Simulation summary

hydroxylated α-Al2O3(0001) surface with 15.3 bridging OH groups per nm², band of the Al-O stretch of OH bonded to two Al (3 modes per cell) at the reacting site after the step O-H* + HfCl4 → O-HfCl3* + HCl, simulation cell of 1.4 nm²; rev-vdW-DF2 (remark: the product may have lower forms); average length of the bonds undergoing the stretching vibration 1.811 Å
bare Mo(110), band of the C-O stretch of O bonded to C and two Mo (the lower in wavenumber of 2 such; one mode per cell) at the reacting site after the step CoCp(CO)2 → Co(C5H5)(CO)* + CO*, 1.1 nm² cell; rev-vdW-DF2 (remark: the product may have lower forms); average length of the bonds undergoing the stretching vibration 1.350 Å
hydroxylated (101) face of α-cristobalite SiO2 with 4.9 OH nm⁻² present as single silanols, band of the O-H stretch of weakly hydrogen-bonded OH bonded to Si (the higher in wavenumber of 2 such; 3 modes per cell) at the reacting site before the step O-H* + RuCpEt(CO)2 → O-Ru(C5H5)(CO)2* + C2H6, simulation cell of 1.6 nm²; rev-vdW-DF2; average length of the bonds undergoing the stretching vibration 0.976 Å
amorphous InGaZnO4 slab bearing 6.9 OH per square nanometer of surface, band of the O-H stretch of hydrogen-bonded OH bonded to Ga and In (the higher in wavenumber of 2 such; one mode per cell) at the reacting site before the step O-H* + O-SiH2(NEt2)* → (O)2SiH2* + HNEt2 (earlier: SiH2(NEt2)2 binds at O-H and loses NEt2 as HNEt2), simulation cell of 1.2 nm²; DFT-PBEsol (remark: one small patch, and a learned potential made the glass); average length of the bonds undergoing the stretching vibration 0.999 Å
hydroxylated m-HfO2(001) with 7.6 bridging OH/nm², band of the Mo-Cl stretch of Cl bonded to Mo (one mode per cell) at the reacting site after the step O-H* + MoO2Cl2 → O-MoO2Cl* + HCl, simulation cell of 1.1 nm²; DFT-PBEsol (remark: the product may have lower forms); average length of the bonds undergoing the stretching vibration 2.367 Å
bare Si(001)-2×1, band of the Ge-Si stretch of SiH3 bonded to Ge (one mode per cell) at the reacting site after the step SiH4(g) → SiH3* + H* (at neighbouring atoms of two dimers in one row (bare Ge and bare Ge)), simulation cell of 2.4 nm²; r²SCAN+rVV10 (remark: the product may have lower forms); average length of the bonds undergoing the stretching vibration 2.372 Å; longitudinal interatomic force constant (Cartesian IFC) of the bond 8.5 eV/Å²
β-Si3N4(0001) functionalized with NH2 at 6.0/nm² and NH at 6.0/nm², band of the symmetric N-H stretch of hydrogen-bonded NH2 bonded to Hf and Si (one mode per cell) at the reacting site after the step N-H* + HfI4 → N-HfI3* + HI, simulation cell of 1.5 nm²; DFT-PBEsol (remark: the product may have lower forms); average length of the bonds undergoing the stretching vibration 1.031 Å
adsorbate-free W(110), band of the symmetric C-H stretch of CH2 bonded to C and Ru (2 modes per cell) at the reacting site after the step Ru(dmbd)(CO)3 → Ru(dmbd)(CO)2* + CO* (dmbd = 2,3-dimethylbutadiene), simulation cell of 1.1 nm²; r²SCAN+rVV10 (remark: the product may have lower forms); average length of the bonds undergoing the stretching vibration 1.085 Å; longitudinal interatomic force constant (Cartesian IFC) of the bond 32.3 eV/Å²
bare Ru(0001), band of the Ru-C stretch of CH bonded to two C and Ru (one mode per cell) at the reacting site after the step RuCp2 → C10H9Ru* + H* (RuCp2 dissociates at a C-H bond of a ring), 1.0 nm² cell; rev-vdW-DF2 (remark: the product may have lower forms); average length of the bonds undergoing the stretching vibration 2.194 Å
AlN(10-10) passivated with one NH2 group on every outermost Al and one H atom on every outermost N, band of the symmetric N-C stretch of CH3 bonded to N (3 modes per cell) at the reacting site after the step N-H* + Hf(NMe2)4 → N-Hf(NMe2)3* + HNMe2, simulation cell of 0.9 nm²; rev-vdW-DF2 (remark: the product may have lower forms); average length of the bonds undergoing the stretching vibration 1.453 Å
hydroxyl-terminated hexagonal La2O3(0001) with a surface OH density of 10.0 nm⁻², band of the antisymmetric La-O stretch of O bonded to three La and Si (mixed with the skeletal bend at Si bonded to three C and O; skeletal bend at La bonded to six O; one mode per cell) at the reacting site after the step O-H* + SiMe3(NMe2) → O-SiMe3* + HNMe2, simulation cell of 1.2 nm²; DFT-PBEsol (remark: one of several forms of this termination; the product may have lower forms); average length of the bonds undergoing the stretching vibration 2.905 Å
Ir(111) covered by a quarter monolayer of fcc-hollow O in a (2×2) structure, band of the C-H stretch of CH bonded to two C and Ru (the higher in wavenumber of 2 such; 7 modes per cell) at the reacting site after the step Ru(EtCp)2 → C14H17Ru* + H* (Ru(EtCp)2 dissociates at a C-H bond of an ethyl's CH3), simulation cell of 1.0 nm²; r²SCAN+rVV10 (remark: the product may have lower forms); average length of the bonds undergoing the stretching vibration 1.081 Å; longitudinal interatomic force constant (Cartesian IFC) of the bond 33.7 eV/Å²
clean Si0.5Ge0.5(001)-2×1, band of the antisymmetric Si-H stretch of SiH2 bonded to two Si (one mode per cell) at the reacting site after the step Si2H6(g) → Si2H5* + H* (at the two atoms of one dimer (bare Si and bare Si)), 2.5 nm² cell; r²SCAN+rVV10 (remark: the product may have lower forms); average length of the bonds undergoing the stretching vibration 1.489 Å; longitudinal interatomic force constant (Cartesian IFC) of the bond 16.4 eV/Å²